Simulation summary

| Compound | Symmetry | Case | Functional | Remark | Result |
|---|---|---|---|---|---|
| Au2AgZn | P4/mmm | neutral Ag on the Au site, 32-atom supercell, referenced to the pure elements | DFT-r2SCAN | - | formation energy 0.19 eV |
| MgCd3HgTe5 | Cm | (010) surface, 9.2 Å film | DFT-PBEsol | - | E_surf 0.27 J/m^2 |
| N2S3Cl2 | - | Br substituting for S (site 3 of 3) in a sheet, 1 in 15 | r2SCAN+D4 | doubtful | CBM depth below vacuum 5.09 eV |
| MgCd5HgTe7 | P1 | Bi incorporated on the Te sublattice (site 5 of 7), 1-in-14 replacement | MACE-MPA-0 (machine-learned potential) | - | substitutional energy 1.38 eV |
| YGe3 | Cmcm | (110) surface, 3.9 Å film | DFT-r2SCAN | - | E_vac − E_F 3.31 eV |
| Zn2GeO4 | R-3 | Cu substituting for Zn (site 1 of 2), 1 in 12 | DFT-PBEsol | - | M_tot per cell 1 Bohr magnetons; maximum local spin moment 0.606 Bohr magnetons |
| BaGa2Ge2 | I4/mmm | (100) facet, t_film = 8.9 Å | DFT-r2SCAN | - | nearest-neighbor distance averaged over all atoms 2.714 Å; distance between the top and bottom atomic planes of the slab 6.833 Å; minimum interatomic distance 2.490 Å |
| gadolinium chromate(V) (GdCrO4) | - | thin film exposing the (110) face, thickness ≈ 10 Å, S substituted for the outermost O | DFT-PBEsol | - | nearest-neighbor distance averaged over all atoms 1.860 Å; thickness between the outermost atoms 10.46 Å; nearest-neighbor distance between a substituted site and the rest of the film 2.070 Å |
| FeIn2Se4 | I-42m | (101) surface, 15.4 Å film | DFT-r2SCAN | - | nearest-neighbor distance averaged over all atoms 2.474 Å; distance between the top and bottom atomic planes of the slab 14.49 Å; minimum interatomic distance 2.369 Å |
| ZrNbNiP | P21/m | (010) facet, t_film = 5.3 Å | DFT-PBEsol | - | calculated band gap 0.00 eV |
| B11 TiAg | P4/nmm | Sc substituting for Ti, 1 in 16 | DFT-r2SCAN | - | density of states within about 0.4 eV of the Fermi energy 0.489 states/eV per atom |
| χ-WCo3 | - | Ga incorporated on the Co sublattice, with 8.33% gallium | DFT-PBEsol | doubtful: the cells may be in different spin or electronic states, so their differences needn't come from the stated change | density of states within about 0.4 eV of the Fermi energy 0.859 states/eV per atom |
| Sc5In3N8 | Amm2 | neutral Sc vacancy (site 3 of 3), 32-atom cell | r2SCAN0 | - | calculated HOMO-LUMO gap 0.000 eV |
| ScBiSe | P4/nmm | (110) surface, 5.4 Å film | DFT-r2SCAN | - | nearest-neighbor distance averaged over all atoms 2.770 Å; distance between the top and bottom atomic planes of the slab 3.078 Å; minimum interatomic distance 2.637 Å |
| nickel tantalate (NiTa2O6) | P42/mnm | (001) facet, t_film = 18.0 Å | WC | - | magnetic moment 0.22 μB per atom |
| Mg3Cd3S4Te2 | Pm | neutral Cd on the Mg site (site 1 of 3), 48-atom supercell, referenced to the pure elements | DFT-r2SCAN | - | formation energy 1.42 eV |
| Ru5Ni3 | P-6m2 | - | r2SCAN+rVV10 | - | density of states within about 0.2 eV of the Fermi energy 1.100 states/eV per atom |
| BaLa2Zn3 | P4/mmm | neutral Zn-on-La antisite, 24-atom cell, from the pure elements | DFT-HSE06 | doubtful: it includes the strain energy of another functional's geometry | formation energy 1.00 eV |
| RbCrVCl6 | - | thin film exposing the (11-20) face, thickness ≈ 9 Å, F substituted for the outermost Cl | DFT-HSE06 | - | calculated band gap 0.65 eV |
| CrGa4 | R-3m | W substituting for Cr, 1 in 5 | DFT-HSE06 | - | density of states within about 0.4 eV of the Fermi energy 0.115 states/eV per atom |
| W4MoS6Te4 | Cm | nanosheet, 1L | rVV10 | - | E_form -0.44 eV per atom |
| CoCuInBi | Pmc21 | (110) facet, t_film = 9.7 Å | DFT-r2SCAN | doubtful: it includes the strain energy of another functional's geometry | E_surf 0.73 J/m^2 |
| Sc4AgZn | P4/mmm | - | DFT-PBEsol | - | second-order elastic constant C33 93.24 GPa; second-order elastic constant C44 50.17 GPa; isotropic Poisson ratio (VRH) 0.300; polycrystalline longitudinal sound velocity 4.905 km s⁻¹; transverse elastic wave velocity in the polycrystal 2.622 km s⁻¹; elastic Debye temperature θ_D 318.1 K |
| PtNi2 | Cmcm | (001) facet, t_film = 9.2 Å | DFT-PBEsol | - | density of states within about 0.2 eV of the Fermi energy 1.651 states/eV per atom; degree of spin polarisation around E_F -61.14 %; maximum local spin moment 0.781 Bohr magnetons |